DFT results

Si_Y in cubic Y2O3 (space group Ia-3) (charge +2, spin 1/2, on the Y site with 6 O at a mean 2.28 Å, about C1 symmetry, nucleus: O with 3 Y at 2.23 to 2.34 Å, with the most spin) was studied in HSE, where its net p spin on the atom (in its PAW sphere) equals 0.663 electrons.